M05 gives Po substituting for Te in Ag2TeS2Se [Cc] (1 in 8) a calculated widest gap near the Fermi level of 3.286 eV and a calculated gap between filled and empty levels of 3.286 eV.